First-principles data

TiZr2HfN4 [P4mm, no. 99], (110) surface plane, d_slab = 9.0 Å / HSE06 / electronic density of states near the Fermi level (within about 0.2 eV): 0.304 states/eV per atom
BiSc2La2Sb [I4mm, no. 107], (100) surface plane, d_slab = 4.5 Å / vdW-DF3-opt2 / electronic density of states near the Fermi level (within about 0.2 eV): 2.089 states/eV per atom